Computed values

## Mg4IrCu3 in P4/mmm, neutral copper on the iridium site (CuIr), supercell size: 32 atoms, reference: pure elements
TPSS results
remark: doubtful: it includes the strain energy of another functional's geometry
formation energy: 0.56 eV

## Rb2CrH5 in P4/mmm, neutral hydrogen vacancy (VH) (2-fold site), supercell size: 32 atoms, reference: pure elements
DFT (r2SCAN) results
remark: not the ground state
formation energy: 0.89 eV

## Ga6NP3As2 in Pm, neutral phosphorus on the arsenic site (PAs) (site 2 of 2), supercell size: 24 atoms, reference: pure elements
DFT-PBEsol results
formation energy: -0.27 eV

## CsLaIn2Br6 in R3, neutral lithium interstitial defect (Li_{i}), supercell size: 40 atoms, reference: pure elements
hybrid DFT (HSE06) results
remark: doubtful: it includes the strain energy of another functional's geometry
formation energy: 0.49 eV

## HfZr6N7 in C2/m, neutral nitrogen vacancy (VN) (site 3 of 4), supercell size: 28 atoms, reference: pure elements
DFT-PBEsol results
formation energy: 3.40 eV

## SrPdRhGe2 in P4/nmm, neutral strontium vacancy (VSr), supercell size: 30 atoms, reference: pure elements
DFT (r2SCAN) results
formation energy: 3.61 eV

## RhPd2Cu5 in I4/mmm, neutral palladium vacancy (VPd), supercell size: 32 atoms, reference: pure elements
DFT (r2SCAN) results
formation energy: 1.38 eV

## Ga5AlPSb5 in P1, neutral phosphorus on the gallium site (PGa) (site 3 of 5), supercell size: 24 atoms, reference: pure elements
DFT-PBEsol results
formation energy: 1.72 eV